Calculations on a substitutional Er impurity at the Zn site in MgZn3Se4 in P-43m, cubic (an ordered alloy) with DD-RSH-CAM yield a distance from the Er atom to its nearest neighbour, Se (charge +1) of 2.67 Å and a displacement of the Er atom from the lattice site (charge +1) of 0.01 Å.